compound & symmetry & system & functional & remark & result \\
\hline
Ca$_{2}$O$_{10}$P$_{2}$U & C2/m & - & HISS & - & calculated minimum direct band gap 5.343 eV; directionally averaged hole effective mass (harmonic mean) 2.830 m_0 \\
Cd$_4$MgHgBe$_2$Te$_8$ & Imm2 & - & PBEsol & - & calculated minimum direct band gap 0.859 eV \\
Sr$_3$Pb$_2$O$_7$ & I4/mmm & - & HSE06 & - & calculated minimum direct band gap 2.198 eV \\
SrPtI$_6$ & R$\bar{3}$m & - & DD-RSH-CAM & - & calculated minimum direct band gap 0.940 eV \\
Ca$_2$LaNbO$_6$ & C2/m & same cell size and shape as Sr$_2$LaNbO$_6$ & r2SCAN & - & calculated minimum direct band gap 3.587 eV \\
BaSrHfS$_4$ & Cmmm & +1% biaxial (001) strain at constant perpendicular cell length & PBEsol & - & calculated minimum direct band gap 0.614 eV \\
Sn$_2$Pb$_6$Se$_6$TeS & Imm2 & - & optPBE-vdW & doubtful: the gap is so narrow that the bands may be crossed or inverted & calculated minimum direct band gap 0.065 eV \\
Cs2InBiI6 & R3 & - & HSE06 & - & calculated minimum direct band gap 0.795 eV; directionally averaged hole effective mass (harmonic mean) 0.074 m_0 \\
Ga$_4$Al$_3$PAs$_6$ & R3m & - & PBEsol & - & calculated minimum direct band gap 0.871 eV \\
CsBe$_4$Sb$_3$ & P4/mmm & - & mTASK & - & calculated minimum direct band gap 0.469 eV \\
CF$_4$ phase II & - & at p = 8 GPa & HSE06+D3 & - & calculated minimum direct band gap 13.06 eV \\
InAl$_3$P$_2$SbAs & Cm & (100) biaxial strain, ε = -1% & HSE06 & - & calculated minimum direct band gap 1.685 eV; directionally averaged hole effective mass (harmonic mean) 0.256 m_0; E(ε) − E(0) 2.481 meV per atom; mean in-plane stress (negative in compression) -1.645 GPa \\
YSeCl & Pmmn & same cell size and shape as YSCl & HSE06+D3 & - & calculated minimum direct band gap 3.043 eV \\
Li$_5$NCl$_2$ & Immm & - & r2SCAN & - & calculated minimum direct band gap 3.107 eV \\
Fr$_2$AsOF$_5$ & I4mm & at p = 1.5 GPa & HSE06 & - & calculated minimum direct band gap 5.343 eV \\
Ba$_3$ZnP$_2$O & P4/mmm & - & evGW@r2SCAN & - & calculated minimum direct band gap 1.696 eV \\